- Al(CH3)2Br surface species on an Al3Ti(110) slab with aluminum termination: rev-vdW-DF2 (remark: an adsorbate has partly split; some starts fell apart, so it may be short-lived) shortest bond from adsorbate Al to surface Ti 2.92 Å, shortest bond from adsorbate Al to surface Al 2.99 Å, shortest bond from adsorbate Br to surface Al 2.68 Å, Al-Br bond length within the adsorbate 2.86 Å, Al-C bond length within the adsorbate 2.00 Å
- Al(CH3)BrCl adsorbed on Al-terminated γ-TiAl(110): rev-vdW-DF2 shortest bond from adsorbate Al to surface Ti 2.81 Å, shortest bond from adsorbate Al to surface Al 2.91 Å, shortest bond from adsorbate Br to surface Al 2.50 Å, shortest bond from adsorbate Cl to surface Al 2.34 Å, Al-Br bond length within the adsorbate 2.61 Å, Al-C bond length within the adsorbate 1.98 Å